Relaxed structures from a DFT study of Mo on Ge's site in Ge4SeS3 (P-1)

They can include metastable forms and reference structures, such as a clean host or a free molecule. Learned potentials proposed many of the starting structures, and made any amorphous part.

A periodic cell (Ge31MoS24Se8, charge +1, atomic moments summing to 2.5 μB), relaxed in r2SCAN+rVV10 with forces of up to 0.13 eV/Å left:
64
Lattice="2.3529 -11.3034 -0.0003 -11.5463 -0.0593 -0.0006 -3.515 2.8268 -10.6645" pbc="T T T"
Mo -1.304 -7.201 -10.073
Ge -6.779 -7.458 -9.422
Ge -10.273 -4.618 -9.419
Ge -4.533 -4.591 -9.366
Ge -8.001 -1.807 -9.407
Ge -2.22 -1.791 -9.405
Ge -5.694 1.008 -9.411
Ge -11.358 0.929 -9.311
S -3.484 -7.85 -9.204
S -12.698 -4.972 -9.223
S -9.109 -7.94 -9.103
S -6.899 -5.034 -9.065
S -10.38 -2.221 -9.083
S -4.612 -2.179 -9.069
S -13.777 0.544 -9.116
S -8.07 0.608 -9.081
Se -0.593 -7.732 -7.546
S -9.783 -5.06 -7.07
S -5.153 0.667 -7.062
S -3.951 -5.04 -7.027
Se -6.259 -7.835 -6.933
Se -7.509 -2.173 -6.909
Se -1.735 -2.147 -6.918
S -10.878 0.571 -6.95
Ge -9.729 -7.462 -6.826
Ge -3.732 -7.436 -6.776
Ge -1.58 -4.697 -6.771
Ge -2.791 1.142 -6.835
Ge -7.406 -4.713 -6.715
Ge -10.759 -1.842 -6.708
Ge -4.987 -1.739 -6.708
Ge -8.49 0.95 -6.709
Ge -5.317 -3.864 -3.959
Ge -8.808 -1.182 -4.041
Ge -9.9 -9.537 -3.882
Ge -4.223 -9.503 -3.882
Ge -7.724 -6.784 -3.897
Ge -1.978 -6.692 -3.871
Ge -11.109 -3.866 -3.903
Ge -3.079 -1.065 -3.937
Se -11 -6.397 -3.663
Se -5.204 -6.4 -3.721
Se -6.327 -0.73 -3.715
S -1.855 -9.089 -3.569
S -8.718 -3.566 -3.64
S -2.942 -3.466 -3.637
Se -12.112 -0.725 -3.582
S -7.566 -9.191 -3.48
S -5.783 -3.537 -1.588
S -9.16 -0.781 -1.617
S -3.497 -0.661 -1.576
S -4.734 -9.167 -1.48
S 1.106 -9.113 -1.477
S -8.087 -6.343 -1.542
S -2.37 -6.265 -1.524
S -0.052 -3.408 -1.488
Ge -8.168 -3.921 -1.269
Ge -2.483 -3.829 -1.258
Ge -7.032 -9.755 -1.205
Ge -1.335 -9.569 -1.203
Ge -4.766 -6.701 -1.204
Ge -11.474 -1.1 -1.173
Ge -5.856 -1.129 -1.216
Ge -10.46 -6.696 -1.141

A periodic cell (Ge31MoS24Se8, charge +3, atomic moments summing to 1.1 μB), relaxed in r2SCAN+rVV10:
64
Lattice="2.3529 -11.3034 -0.0003 -11.5463 -0.0593 -0.0006 -3.515 2.8268 -10.6645" pbc="T T T"
Mo -1.298 -7.227 -10.043
Ge -6.782 -7.468 -9.414
Ge -10.236 -4.615 -9.396
Ge -4.545 -4.582 -9.398
Ge -7.996 -1.807 -9.408
Ge -2.243 -1.76 -9.431
Ge -5.706 0.974 -9.386
S -12.662 -5.002 -9.258
Ge -11.389 0.941 -9.316
S -3.466 -7.873 -9.226
S -9.126 -7.938 -9.076
S -4.597 -2.184 -9.057
S -13.807 0.549 -9.103
S -8.071 0.586 -9.055
S -6.884 -5.04 -9.043
S -10.343 -2.23 -9.044
Se -0.618 -7.722 -7.541
S -9.765 -5.059 -7.05
S -3.928 -5.058 -7.04
Se -1.723 -2.168 -6.958
S -10.889 0.567 -6.955
S -5.163 0.654 -7.023
Se -6.252 -7.843 -6.91
Ge -3.735 -7.435 -6.851
Ge -1.585 -4.704 -6.869
Se -7.475 -2.188 -6.926
Ge -9.744 -7.455 -6.791
Ge -2.828 1.141 -6.795
Ge -7.388 -4.714 -6.678
Ge -10.759 -1.83 -6.677
Ge -4.979 -1.75 -6.677
Ge -8.509 0.937 -6.673
Ge -5.325 -3.855 -3.988
Ge -8.833 -1.165 -4.023
Ge -9.89 -9.519 -3.873
Ge -4.204 -9.489 -3.91
Ge -7.713 -6.786 -3.921
Ge -1.938 -6.716 -3.915
Ge -11.112 -3.885 -3.924
Ge -3.096 -1.044 -3.93
Se -5.215 -6.373 -3.697
Se -6.355 -0.714 -3.708
S -1.828 -9.098 -3.6
Se -10.992 -6.395 -3.611
S -8.746 -3.552 -3.627
S -2.967 -3.443 -3.631
Se -12.133 -0.706 -3.585
S -7.553 -9.193 -3.501
S -2.368 -6.262 -1.572
S -5.812 -3.527 -1.616
S -9.182 -0.773 -1.615
S -3.515 -0.663 -1.58
S -4.725 -9.169 -1.492
S -8.069 -6.331 -1.547
S -0.079 -3.378 -1.52
S 1.138 -9.121 -1.431
Ge -8.167 -3.926 -1.271
Ge -2.489 -3.836 -1.272
Ge -7.034 -9.732 -1.221
Ge -1.338 -9.569 -1.227
Ge -4.739 -6.708 -1.19
Ge -11.5 -1.08 -1.192
Ge -5.876 -1.128 -1.215
Ge -10.4 -6.712 -1.09

A periodic cell (Ge31MoS24Se8, charge +4), relaxed in r2SCAN+rVV10 with forces of up to 0.11 eV/Å left:
64
Lattice="2.3529 -11.3034 -0.0003 -11.5463 -0.0593 -0.0006 -3.515 2.8268 -10.6645" pbc="T T T"
Ge -1.129 -7.289 -9.474
Ge -8.097 -1.784 -9.411
Ge -2.217 -1.836 -9.387
Ge -5.74 1.045 -9.42
Ge -6.771 -7.407 -9.328
Ge -4.54 -4.673 -9.317
Ge -10.309 -4.575 -9.325
Ge -11.341 1 -9.339
S -3.431 -7.836 -9.154
S -13.763 0.553 -9.15
S -9.152 -7.862 -9.104
S -4.621 -2.244 -9.132
S -8.087 0.658 -9.078
S -12.725 -5.009 -9.007
S -6.916 -5 -8.987
S -10.466 -2.173 -9.033
Se -0.524 -7.815 -7.097
S -5.131 0.613 -7.144
S -9.817 -5.005 -7.005
S -4.028 -5.024 -6.976
Se -6.328 -7.798 -6.864
Se -7.562 -2.118 -6.948
S -10.913 0.628 -6.947
Ge -3.818 -7.433 -6.752
Se -1.783 -2.126 -6.815
Ge -5.049 -1.782 -6.781
Ge -2.759 0.961 -6.835
Ge -9.592 -7.406 -6.75
Ge -10.782 -1.78 -6.655
Ge -8.533 0.991 -6.695
Ge -1.7 -4.652 -6.647
Ge -7.451 -4.636 -6.619
Ge -1.849 -6.5 -4.163
S -1.815 -9.076 -4.111
Ge -4.272 -9.596 -3.964
Ge -11.107 -3.762 -3.968
Ge -2.975 -1.235 -4.036
Ge -9.012 -1.085 -3.971
Ge -9.9 -9.566 -3.868
Ge -7.658 -6.843 -3.852
Se -10.935 -6.306 -3.89
Ge -5.245 -3.939 -3.906
Se -6.474 -0.772 -3.85
S -8.754 -3.46 -3.684
Se -5.131 -6.464 -3.575
S -2.862 -3.568 -3.48
Se -12.188 -0.726 -3.425
S -7.603 -9.208 -3.322
Mo -1.693 -9.23 -1.906
S -2.095 -6.65 -1.691
S -3.805 -0.185 -1.703
S -4.089 -9.311 -1.553
S 0.626 -8.905 -1.613
S -8.178 -6.288 -1.557
S -5.832 -3.465 -1.588
S 0.067 -3.567 -1.507
S -9.226 -0.743 -1.501
Ge 0.971 -6.487 -1.355
Ge -6.076 -1.092 -1.366
Ge -8.228 -3.874 -1.313
Ge -4.458 -6.868 -1.137
Ge -2.226 -3.982 -1.076
Ge -7.046 -9.778 -0.904
Ge -11.512 -1.267 -0.864

A periodic cell (Ge31MoS24Se8, charge +2, atomic moments summing to 1.8 μB), relaxed in r2SCAN+rVV10 with forces of up to 0.14 eV/Å left:
64
Lattice="2.3529 -11.3034 -0.0003 -11.5463 -0.0593 -0.0006 -3.515 2.8268 -10.6645" pbc="T T T"
Ge -12.533 -7.437 -9.517
Ge -6.82 -7.266 -9.513
Ge -13.744 -1.872 -9.485
Ge -8.035 -1.767 -9.471
Ge -5.691 0.956 -9.455
Ge -4.662 -4.653 -9.449
Ge -10.284 -4.625 -9.39
Ge -11.391 0.973 -9.41
S -9.109 -7.861 -9.19
S -3.406 -7.867 -9.226
S -12.661 -5.041 -9.075
S -6.999 -4.925 -9.056
S -4.591 -2.289 -9.149
S -10.389 -2.21 -9.083
S -13.793 0.554 -9.106
S -8.082 0.641 -9.101
S -4.02 -5.034 -7.177
Se -6.343 -7.775 -7.085
S -5.118 0.615 -7.089
Se -0.535 -7.841 -6.996
S -9.781 -5.053 -7.031
Se -1.726 -2.165 -7
Se -7.499 -2.109 -6.971
S -10.909 0.609 -7.043
Ge -9.571 -7.465 -6.776
Ge -3.863 -7.399 -6.81
Ge -4.991 -1.78 -6.753
Ge -1.642 -4.688 -6.731
Ge -10.773 -1.795 -6.713
Ge -8.542 0.996 -6.73
Ge -2.75 0.955 -6.75
Ge -7.438 -4.625 -6.645
Ge -7.763 -6.735 -3.99
Ge -11.135 -3.903 -3.999
Ge -5.356 -3.806 -4.01
Ge -8.872 -1.086 -3.984
Ge -10.021 -9.522 -3.878
Ge -3.118 -1.002 -3.862
Ge -3.967 -9.488 -3.823
Ge -1.903 -6.926 -3.808
Se -5.234 -6.332 -3.819
S -7.633 -9.129 -3.685
Se -10.98 -6.43 -3.709
S -8.765 -3.5 -3.685
S -2.99 -3.413 -3.689
Se -12.168 -0.739 -3.713
Se -6.357 -0.716 -3.689
S -1.709 -9.203 -3.008
S -4.732 -9.106 -1.582
S -8.103 -6.313 -1.612
S -2.389 -6.219 -1.561
S -5.845 -3.53 -1.642
S -0.052 -3.497 -1.625
S -9.267 -0.68 -1.619
S 1.203 -9.145 -1.456
S -3.491 -0.745 -1.452
Ge -7.085 -9.549 -1.325
Ge -4.779 -6.67 -1.323
Ge -8.23 -3.906 -1.337
Ge -2.462 -3.828 -1.33
Ge -10.447 -6.758 -1.225
Ge -11.609 -1.16 -1.234
Ge -5.903 -1.149 -1.221
Mo -1.013 -9.771 -0.663

A periodic cell (Ge31MoS24Se8, atomic moments summing to 1.7 μB), relaxed in r2SCAN+rVV10:
64
Lattice="2.3529 -11.3034 -0.0003 -11.5463 -0.0593 -0.0006 -3.515 2.8268 -10.6645" pbc="T T T"
Ge -6.725 -7.203 -9.602
Ge -4.707 -4.752 -9.563
Ge -12.507 -7.468 -9.5
Ge -8.034 -1.792 -9.455
Ge -2.233 -1.811 -9.483
Ge -5.672 0.927 -9.47
Ge -10.271 -4.65 -9.373
Ge -11.407 1.021 -9.439
S -3.381 -7.89 -9.214
S -9.111 -7.85 -9.186
S -4.62 -2.287 -9.196
S -12.653 -5.064 -9.088
S -7.052 -4.894 -9.076
S -10.403 -2.227 -9.103
S -13.808 0.573 -9.145
S -8.072 0.632 -9.125
S -4.036 -5.056 -7.256
Se -6.328 -7.774 -7.149
S -10.91 0.621 -7.065
S -5.118 0.598 -7.105
Se -0.54 -7.837 -6.985
S -9.803 -5.053 -7.004
Se -1.753 -2.156 -6.971
Se -7.529 -2.11 -6.951
Ge -9.566 -7.472 -6.795
Ge -3.862 -7.4 -6.814
Ge -1.676 -4.684 -6.759
Ge -4.988 -1.816 -6.812
Ge -2.737 0.942 -6.79
Ge -8.538 1.007 -6.772
Ge -7.446 -4.63 -6.665
Ge -10.781 -1.788 -6.742
Ge -7.772 -6.726 -3.956
Ge -11.135 -3.912 -3.966
Ge -5.373 -3.803 -3.98
Ge -10.029 -9.524 -3.86
Ge -8.851 -1.071 -3.944
Ge -3.115 -1.01 -3.858
Ge -3.952 -9.476 -3.787
Ge -1.91 -6.923 -3.768
Se -5.238 -6.344 -3.834
S -7.641 -9.123 -3.673
Se -10.969 -6.435 -3.666
S -8.752 -3.494 -3.677
S -2.994 -3.44 -3.68
Se -12.132 -0.75 -3.743
Se -6.332 -0.704 -3.674
S -1.731 -9.168 -2.94
S -4.758 -9.083 -1.568
S -8.074 -6.308 -1.588
S -5.824 -3.533 -1.61
S -0.058 -3.49 -1.611
S -9.267 -0.662 -1.596
S -2.429 -6.212 -1.543
S 1.199 -9.147 -1.446
S -3.445 -0.734 -1.446
Ge -7.104 -9.535 -1.311
Ge -4.82 -6.642 -1.325
Ge -8.209 -3.897 -1.322
Ge -2.479 -3.811 -1.328
Ge -11.629 -1.137 -1.273
Ge -10.436 -6.834 -1.169
Ge -5.79 -1.117 -1.181
Mo -1 -9.755 -0.56

A periodic cell (Ge31MoS24Se8, charge -2), relaxed in r2SCAN+rVV10 with forces of up to 0.27 eV/Å left:
64
Lattice="2.3529 -11.3034 -0.0003 -11.5463 -0.0593 -0.0006 -3.515 2.8268 -10.6645" pbc="T T T"
Ge -6.523 -7.13 -9.74
Ge -4.713 -4.958 -9.693
Ge -12.451 -7.52 -9.485
Ge -2.269 -1.81 -9.471
Ge -10.228 -4.68 -9.357
Ge -7.988 -1.798 -9.443
Ge -5.611 0.889 -9.442
Ge -11.427 1.072 -9.446
S -3.317 -7.919 -9.331
S -9.125 -7.868 -9.173
S -4.596 -2.25 -9.186
S -12.607 -5.095 -9.092
S -7.044 -4.881 -9.076
S -10.368 -2.242 -9.11
S -13.828 0.584 -9.132
S -8.033 0.61 -9.124
S -4.003 -5.12 -7.326
Se -6.268 -7.772 -7.207
S -10.892 0.609 -7.086
S -5.118 0.588 -7.071
Se -0.525 -7.835 -6.953
S -9.769 -5.081 -6.997
Se -1.728 -2.166 -6.971
Ge -3.792 -7.466 -6.926
Se -7.498 -2.122 -6.945
Ge -9.531 -7.52 -6.827
Ge -1.684 -4.711 -6.785
Ge -10.753 -1.796 -6.765
Ge -4.941 -1.849 -6.844
Ge -2.741 0.94 -6.776
Ge -8.52 1.038 -6.791
Ge -7.395 -4.66 -6.692
Ge -7.812 -6.698 -3.962
Ge -11.168 -3.898 -3.964
Ge -5.412 -3.789 -3.99
Ge -8.873 -1.05 -3.952
Ge -10.097 -9.457 -3.855
Ge -3.198 -0.98 -3.872
Ge -3.939 -9.445 -3.797
Ge -1.956 -6.931 -3.755
Se -5.269 -6.328 -3.849
Se -12.205 -0.701 -3.762
S -7.694 -9.093 -3.708
S -8.786 -3.472 -3.669
S -3.038 -3.404 -3.697
Se -11.006 -6.413 -3.641
Se -6.367 -0.684 -3.65
S -1.734 -9.159 -2.881
S -4.827 -9.056 -1.622
S -8.098 -6.29 -1.589
S -2.483 -6.171 -1.562
S -5.851 -3.526 -1.617
S -0.106 -3.452 -1.624
S -9.321 -0.624 -1.618
S 1.236 -9.149 -1.432
S -3.443 -0.779 -1.446
Ge -7.168 -9.493 -1.331
Ge -4.864 -6.623 -1.343
Ge -8.222 -3.886 -1.305
Ge -2.53 -3.772 -1.323
Ge -11.687 -1.091 -1.307
Ge -5.781 -1.075 -1.152
Ge 1.07 -6.793 -1.14
Mo -1.004 -9.771 -0.537

A periodic cell (Ge31MoS24Se8, charge -1, atomic moments summing to 0.9 μB), relaxed in r2SCAN+rVV10 with forces of up to 0.12 eV/Å left:
64
Lattice="2.3529 -11.3034 -0.0003 -11.5463 -0.0593 -0.0006 -3.515 2.8268 -10.6645" pbc="T T T"
Ge -4.724 -4.913 -9.678
Ge -6.661 -7.14 -9.647
Ge -12.502 -7.489 -9.493
Ge -8.019 -1.789 -9.456
Ge -2.256 -1.822 -9.489
Ge -5.632 0.888 -9.463
Ge -11.419 1.049 -9.454
Ge -10.261 -4.657 -9.368
S -3.366 -7.937 -9.256
S -9.122 -7.843 -9.192
S -4.602 -2.309 -9.215
S -13.815 0.582 -9.153
S -12.638 -5.072 -9.088
S -7.061 -4.879 -9.073
S -10.394 -2.227 -9.112
S -8.052 0.626 -9.131
S -4.022 -5.103 -7.299
Se -6.3 -7.765 -7.181
S -10.905 0.62 -7.083
S -5.103 0.568 -7.101
Se -0.539 -7.836 -6.977
S -9.797 -5.062 -7.002
Se -1.749 -2.158 -6.977
Se -7.51 -2.116 -6.959
Ge -4.952 -1.86 -6.855
Ge -9.555 -7.485 -6.814
Ge -3.824 -7.426 -6.849
Ge -1.694 -4.698 -6.767
Ge -10.774 -1.787 -6.761
Ge -2.729 0.936 -6.797
Ge -8.535 1.028 -6.792
Ge -7.431 -4.638 -6.672
Ge -7.79 -6.712 -3.96
Ge -11.163 -3.9 -3.969
Ge -5.392 -3.798 -3.994
Ge -8.863 -1.061 -3.956
Ge -3.167 -0.978 -3.884
Ge -10.055 -9.494 -3.844
Ge -3.917 -9.462 -3.787
Ge -1.943 -6.918 -3.766
Se -5.256 -6.341 -3.838
Se -12.17 -0.722 -3.758
S -7.655 -9.108 -3.689
Se -10.995 -6.417 -3.659
S -8.776 -3.482 -3.682
S -3.02 -3.404 -3.702
Se -6.345 -0.702 -3.681
S -1.715 -9.159 -2.908
S -4.764 -9.078 -1.586
S -8.089 -6.29 -1.594
S -2.464 -6.174 -1.564
S -5.836 -3.526 -1.621
S -0.091 -3.465 -1.623
S -9.288 -0.642 -1.614
S -3.437 -0.756 -1.465
S 1.219 -9.132 -1.428
Ge -7.108 -9.514 -1.327
Ge -4.834 -6.628 -1.33
Ge -8.218 -3.884 -1.325
Ge -2.519 -3.776 -1.339
Ge -11.659 -1.111 -1.297
Ge 1.086 -6.769 -1.161
Ge -5.779 -1.097 -1.193
Mo -0.972 -9.756 -0.516

A periodic cell (Ge31MoS24Se8, charge +1, atomic moments summing to 2.5 μB), relaxed in r2SCAN+rVV10 with forces of up to 0.10 eV/Å left:
64
Lattice="2.3529 -11.3034 -0.0003 -11.5463 -0.0593 -0.0006 -3.515 2.8268 -10.6645" pbc="T T T"
Ge -12.536 -7.442 -9.525
Ge -6.835 -7.251 -9.522
Ge -4.691 -4.637 -9.473
Ge -13.729 -1.88 -9.469
Ge -8.046 -1.779 -9.469
Ge -5.691 0.954 -9.484
Ge -10.286 -4.623 -9.385
Ge -11.384 0.974 -9.423
S -9.125 -7.865 -9.193
S -3.407 -7.866 -9.21
S -4.599 -2.27 -9.191
S -13.787 0.558 -9.153
S -12.665 -5.049 -9.085
S -7.018 -4.921 -9.055
S -10.411 -2.209 -9.101
S -8.082 0.64 -9.117
S -4.023 -5.041 -7.204
Se -6.322 -7.775 -7.106
S -5.113 0.603 -7.122
Se -0.516 -7.826 -7.016
S -9.795 -5.056 -7.023
Se -1.751 -2.151 -6.956
Se -7.527 -2.107 -6.962
S -10.909 0.617 -7.049
Ge -9.556 -7.464 -6.78
Ge -3.849 -7.397 -6.794
Ge -4.999 -1.799 -6.787
Ge -8.534 0.994 -6.757
Ge -2.732 0.955 -6.808
Ge -1.651 -4.679 -6.743
Ge -10.778 -1.791 -6.731
Ge -7.447 -4.621 -6.638
Ge -7.78 -6.733 -3.957
Ge -11.128 -3.912 -3.972
Ge -5.363 -3.811 -3.978
Ge -8.862 -1.073 -3.961
Ge -10.021 -9.537 -3.884
Ge -3.11 -1.031 -3.885
Ge -3.963 -9.477 -3.809
Ge -1.918 -6.925 -3.79
Se -5.246 -6.351 -3.819
S -7.641 -9.129 -3.671
Se -10.975 -6.452 -3.698
S -8.745 -3.495 -3.689
S -2.981 -3.453 -3.678
Se -12.14 -0.757 -3.729
Se -6.334 -0.705 -3.701
S -1.719 -9.192 -2.973
S -4.745 -9.097 -1.575
S -8.093 -6.31 -1.587
S -5.83 -3.52 -1.605
S -0.042 -3.505 -1.611
S -9.256 -0.677 -1.6
S 1.198 -9.135 -1.451
S -2.406 -6.238 -1.545
S -3.459 -0.75 -1.445
Ge -7.09 -9.555 -1.312
Ge -4.804 -6.658 -1.321
Ge -8.225 -3.89 -1.331
Ge -2.459 -3.837 -1.329
Ge -10.451 -6.746 -1.212
Ge -11.608 -1.157 -1.25
Ge -5.873 -1.126 -1.217
Mo -1.002 -9.763 -0.626

A periodic cell (Ge31MoS24Se8, charge +3, atomic moments summing to 1.1 μB), relaxed in r2SCAN+rVV10 with forces of up to 0.10 eV/Å left:
64
Lattice="2.3529 -11.3034 -0.0003 -11.5463 -0.0593 -0.0006 -3.515 2.8268 -10.6645" pbc="T T T"
Ge -1.107 -7.335 -9.486
Ge -6.81 -7.419 -9.371
Ge -4.591 -4.683 -9.354
Ge -8.044 -1.801 -9.415
Ge -2.225 -1.813 -9.445
Ge -11.433 0.954 -9.363
Ge -5.737 1.019 -9.404
Ge -10.29 -4.621 -9.34
S -9.172 -7.893 -9.128
S -3.431 -7.865 -9.113
S -4.603 -2.29 -9.106
S -13.834 0.552 -9.119
S -8.093 0.631 -9.063
S -12.704 -5.024 -9.037
S -6.946 -5.003 -8.984
S -10.394 -2.22 -9.038
Se -0.534 -7.832 -7.052
S -5.143 0.586 -7.096
S -4.002 -5.06 -7.043
S -9.808 -5.047 -7.003
S -10.939 0.593 -6.971
Se -6.337 -7.821 -6.909
Se -7.528 -2.15 -6.938
Se -1.751 -2.15 -6.927
Ge -9.598 -7.455 -6.75
Ge -2.762 0.939 -6.78
Ge -3.821 -7.468 -6.741
Ge -1.664 -4.659 -6.692
Ge -10.796 -1.804 -6.665
Ge -5.023 -1.798 -6.717
Ge -8.573 0.966 -6.688
Ge -7.447 -4.667 -6.612
Ge -1.798 -6.665 -4.152
Ge -4.085 -9.552 -4.027
Ge -11.087 -3.814 -4.019
Ge -8.948 -1.085 -3.969
S -1.667 -9.132 -3.89
Ge -7.658 -6.821 -3.891
Ge -5.303 -3.857 -3.91
Ge -9.94 -9.485 -3.79
Se -10.893 -6.332 -3.817
Ge -3.17 -1.013 -3.818
Se -6.433 -0.734 -3.766
Se -5.136 -6.396 -3.693
S -8.748 -3.467 -3.642
Se -12.239 -0.688 -3.621
S -2.962 -3.409 -3.493
S -7.589 -9.193 -3.392
S -2.169 -6.564 -1.697
S -4.199 -9.202 -1.636
Mo -1.667 -9.15 -1.591
S -8.089 -6.305 -1.557
S -5.83 -3.464 -1.569
S -0.016 -3.473 -1.604
S -9.325 -0.743 -1.551
S 0.797 -8.972 -1.523
S -3.708 -0.284 -1.53
Ge -4.545 -6.809 -1.261
Ge -10.481 -6.641 -1.272
Ge -8.189 -3.905 -1.262
Ge -2.293 -3.941 -1.175
Ge -0.136 -1.083 -1.152
Ge -5.992 -1.046 -1.229
Ge -7.028 -9.746 -1.026

A periodic cell (Ge71MoS54Se18, atomic moments summing to 1.7 μB), relaxed in r2SCAN+rVV10:
144
Lattice="6.8548 8.5378 -10.6638 6.9353 8.5062 10.6651 10.3842 -8.4173 -10.6642" pbc="T T T"
Se 17.808 0.815 -17.542
Ge 14.564 1.169 -17.361
Ge 18.826 4.737 -14.591
Ge 13.058 4.764 -14.639
Ge 14.428 -0.879 -14.404
Ge 16.501 1.683 -14.397
Se 13.198 2.24 -14.409
S 15.434 5.121 -14.336
S 21.206 5.14 -14.331
S 16.658 -0.568 -13.57
S 10.292 2.245 -12.255
S 12.577 5.072 -12.265
S 11.463 -3.396 -12.229
S 13.629 -0.512 -12.17
S 15.973 2.38 -12.163
S 18.334 5.106 -12.239
Ge 10.187 4.668 -11.977
Ge 15.918 4.784 -11.962
Ge 11.274 -0.963 -11.95
Ge 13.586 1.923 -11.908
Ge 12.512 7.489 -11.924
Ge 18.292 7.515 -11.913
Ge 15.182 -1.433 -9.58
Ge 17.214 1.031 -9.536
Ge 10.491 -7.334 -9.379
Ge 12.841 -4.503 -9.388
Ge 9.31 -1.67 -9.424
Ge 11.595 1.164 -9.353
Ge 8.129 3.983 -9.388
Ge 13.87 4.033 -9.408
Ge 19.672 4.001 -9.44
Ge 16.216 6.816 -9.364
Ge 10.444 6.791 -9.335
Ge 22.003 6.85 -9.339
S 12.804 -2.063 -9.163
S 17.298 3.49 -9.161
S 10.445 -4.91 -9.062
S 9.218 0.747 -9.055
S 11.499 3.586 -9.064
S 8.056 6.398 -9.056
S 19.612 6.43 -9.074
S 10.33 9.208 -9.053
S 16.127 9.233 -9.06
S 21.897 9.276 -9.071
S 14.877 0.88 -9.049
S 13.822 6.446 -9.05
S 7.572 -4.954 -6.993
Se 9.84 -2.078 -6.951
S 6.364 0.707 -6.993
S 12.115 0.728 -6.992
S 16.773 6.342 -7.023
S 5.199 6.352 -6.972
S 10.961 6.388 -6.975
Se 8.594 3.594 -6.897
Se 14.373 3.647 -6.921
Se 20.139 3.619 -6.938
Se 13.191 9.283 -6.917
Se 18.978 9.27 -6.917
Ge 12.353 -1.682 -6.777
Ge 16.91 3.928 -6.774
Ge 9.953 -4.607 -6.695
Ge 6.513 -1.699 -6.707
Ge 8.735 1.064 -6.682
Ge 5.332 3.947 -6.682
Ge 11.103 3.985 -6.692
Ge 7.577 6.697 -6.688
Ge 19.137 6.733 -6.705
Ge 13.334 6.754 -6.677
Ge 9.939 9.632 -6.685
Ge 15.705 9.665 -6.699
Ge 14.461 1.132 -6.647
Ge 8.453 -1.018 -3.967
Ge 14.205 -0.994 -3.951
Ge 10.812 1.885 -3.954
Ge 16.586 1.944 -3.954
Ge 15.406 7.571 -3.969
Ge 17.628 10.344 -3.96
Ge 14.233 13.229 -3.966
Ge 5.024 1.887 -3.931
Ge 13.051 4.661 -3.945
Ge 18.855 4.712 -3.914
Ge 11.839 10.325 -3.913
Se 16.727 -0.597 -3.779
Ge 7.245 4.704 -3.792
Ge 9.553 7.556 -3.794
Se 5.19 -0.654 -3.749
Se 10.967 -0.643 -3.74
S 13.186 2.255 -3.66
S 18.958 2.292 -3.655
Se 9.766 5.029 -3.677
Se 15.563 5.043 -3.734
S 17.77 7.939 -3.662
Se 14.366 10.701 -3.743
S 16.611 13.582 -3.673
S 7.385 2.275 -3.62
Se 4.044 4.999 -3.617
S 11.945 7.925 -3.619
Se 8.606 10.633 -3.611
S 2.262 -0.659 -1.592
S 8.035 -0.615 -1.599
S 13.819 -0.588 -1.588
S 4.534 2.128 -1.563
S 10.331 2.194 -1.584
S 16.099 2.232 -1.588
S 12.654 5.064 -1.577
S 14.912 7.898 -1.602
S 13.751 13.551 -1.6
S 11.508 10.748 -1.549
S 6.904 4.967 -1.395
S 9.211 7.838 -1.389
Ge 2.152 1.761 -1.3
Ge 7.94 1.798 -1.286
Ge 13.716 1.83 -1.301
Ge 12.536 7.49 -1.286
Ge 14.85 10.316 -1.258
Ge 11.363 13.157 -1.307
Ge 13.678 15.963 -1.281
Ge 10.289 4.606 -1.226
Ge 16.033 4.654 -1.245
Ge 4.558 4.546 -1.131
Ge 9.145 10.222 -1.124
Mo 7.004 7.245 -0.524
Ge 8.21 3.825 1.241
Ge 10.582 6.818 1.175
Ge 5.855 1.071 1.254
Ge 11.658 1.124 1.266
Ge 13.998 3.959 1.318
Ge 12.84 9.65 1.306
S 8.156 6.317 1.48
S 5.822 3.492 1.577
S 11.607 3.546 1.603
S 13.879 6.388 1.599
S 10.456 9.22 1.574
S 12.69 12.063 1.612
S 7.521 9.126 3.437
Se 5.218 6.403 3.527
S 8.721 3.53 3.622
S 2.969 3.505 3.651
Se 10.944 6.402 3.691
Ge 5.334 3.872 3.925
Ge 7.668 6.788 3.88
Ge 9.883 9.512 3.909
Ge 11.094 3.88 3.955
Ge 9.616 7.451 6.71
